DFT results

[transition-state theory on rev-vdW-DF2//r2SCAN+rVV10] non-crystalline SiO2 with 4.1 surface OH groups per square nanometer, tetrakis(dimethylamido)titanium adsorbed on a full inhibitor layer of acetic acid (bound by AcOH + OH* → C2H3O2* + H2O; 3.4 per nm²), less one molecule per cell,, 1.45 nm² surface unit cell, gas-phase pressure of 10 Pa (remark: not checked against measurements; one patch of a glass that a learned potential made; the slab has a lower form; with estimated vibrations): log10 of the equilibrium fractional coverage by the intact molecule at 250 °C, ignoring reactions = -9.0
[HSE06 on r2SCAN geometries] amorphous InGaZnO4 (cooled at 270 K/ps), O atom (bonded to 1 In, 1 Ga and 1 Zn; 3.67 Å from the defect) at interstitial H (charge -1; as a hydroxyl; nearest metals Ga at 2.4 Å, In at 2.5 Å, Zn at 2.5 Å, In at 2.8 Å and In at 2.8 Å) (remark: such values missed their lab check; a learned potential made the glass; metals trap two of the electrons, and in HSE06 such forms are almost never as stable as charge +1; includes a lasting rearrangement of the glass): C_Q(¹⁷O) = 5.91 MHz
[scalar-relativistic r2SCAN] an isolated pair of neutral N and La atoms, lowest electronic state found, classical scattering by the repulsive part of the potential, La striking N at rest, by laboratory energy (remark: not checked against measurements): stopping cross section due to elastic nuclear collisions at 1092 eV = 538 eV Å², stopping cross section due to elastic nuclear collisions at 3275 eV = 984 eV Å², stopping cross section due to elastic nuclear collisions at 10917 eV = 1580 eV Å², stopping cross section due to elastic nuclear collisions at 32751 eV = 2140 eV Å²
[HSE06 ΔSCF on r2SCAN geometries] rutile TiO2 in P42/mnm, Ga on Ti's site, charge -1, atom: Ti with 6 O at 1.90 to 2.05 Å, 3.5 Å from the defect (remark: such values missed their lab check, which had only other elements): ΔBE(Ti 2p) vs. defect-free bulk = -0.08 eV
[r2SCAN on HSE06 geometries] 4H-silicon carbide, Cu atom occupying a Si lattice site (Cu(Si)), 4H polytype, charge -2, spin 1/2, on the hexagonal site of Si, about Cs symmetry, nucleus: Cu with 4 C at 2.01 to 2.05 Å, part of the defect and with the most spin (remark: transition-metal guests' couplings missed their lab check; the orbital term is left out, and may be large): anisotropic part (A∥ − A_iso)/2 of the ⁶³Cu hyperfine interaction = -135 MHz
[ωB97X-D3(BJ)] gaseous CuBr2⁺, triplet, cation of: copper dibromide (remark: a ground state's spin is unsure): energy of zero-point vibrations = 0.033 eV
[r2SCAN ΔSCF] sinoite (disilicon dinitride oxide), F atom occupying an O lattice site (F(O)), charge -1, atom: Si with 1 F at 1.77 Å, 3 N at 1.79 to 1.94 Å and 1 Si at 2.46 Å, 1.2 Å from the defect (remark: such values missed their lab check; the frozen core may make Si's shifts 10 to 20% too large): ΔBE(Si 2p) vs. defect-free bulk = -1.21 eV, initial-state contribution to the Si 2p core-level shift relative to the perfect crystal = -0.68 eV, final-state term of the Si 2p CLS (referenced to the defect-free bulk) = -0.53 eV
[RPBE on r2SCAN+rVV10 geometries] short-circuited Cu(111)/wurtzite GaN(0001)/Cu(111) capacitor, idealized single-domain stack with sharp interfaces, film of 8 cation planes, its in-plane lattice imposed on cubic close-packed Cu (remark: the same calculation in r2SCAN+rVV10 missed its lab check; includes any change in the interface's bonding): electron barrier change ΔΦ_n upon polarization switching (away from the electrode minus toward it) = -0.09 eV